Ge2InGaTe5 (space group #156), under 2 GPa pressure / rVV10 / electronic density of states at the Fermi level N(EF) 0.379 states/eV per atom
CoPtPdZn (space group #25), ε_biax = +2% in the (100) plane / DFT (r2SCAN) / electronic density of states at the Fermi level N(EF) 0.405 states/eV per atom / Fermi-surface average of vF 5.927 10⁵ m/s / spin polarisation in the vicinity of the Fermi level -38.55 % / largest atomic spin magnetic moment 2.245 μ_B